r²SCAN shifted to the HSE06 gap run on ordered LiMg0.5Hg0.5F4 (space group Cmmm) finished: α_direct at λ = 589 nm = 30 per μm
r²SCAN+rVV10 shifted to the HSE06 gap run on Tl2ScPuSe4 (space group P2/m) finished: α_direct at λ = 589 nm = 7.7 per μm, ideal solar cell efficiency η (thickness L = 0.5 μm, direct absorption) = 17.4 %
r²SCAN+rVV10 shifted to the HSE06 gap run on C38H38O2 (space group P-1) finished: α_direct at λ = 589 nm = 6.8 per μm, ideal solar cell efficiency η (thickness L = 0.5 μm, direct absorption) = 22.6 %
r²SCAN shifted to the HSE06 gap run on Na3Ag2SbO6 (space group C2/m) finished: α_direct at λ = 589 nm = 20 per μm
r²SCAN shifted to the HSE06 gap run on LaPuN2I (space group P2_1/m) finished: α_direct at λ = 589 nm = 15 per μm
r²SCAN shifted to the HSE06 gap+SOC run on Ca2PbSe3 (space group Immm) finished: α_direct at λ = 589 nm = 7.2 per μm
r²SCAN shifted to the HSE06 gap run on Cs3AuSi4 (space group Pmmn) finished: α_direct at λ = 589 nm = 20 per μm
r²SCAN shifted to the HSE06 gap run on Bi6AmO12 (space group R-3) finished: α_direct at λ = 589 nm = 5.0 per μm